Computed values

SiO$_{2}$ layer on Si$_{0.75}$Ge$_{0.25}$(001) strained to match silicon in-plane, Si dangling bond (backed by two Si and one Ge, a model of the Pb1 centre) with Sb in place of the Si near the interface, 1.0 Å from interface 1 on the Si$_{0.75}$Ge$_{0.25}$ side
functional: DFT-r2SCAN
remark: one site in one model; shallow levels aren't counted
lowest-energy charge state over the entire Si$_{0.75}$Ge$_{0.25}$ bandgap: 0.00 e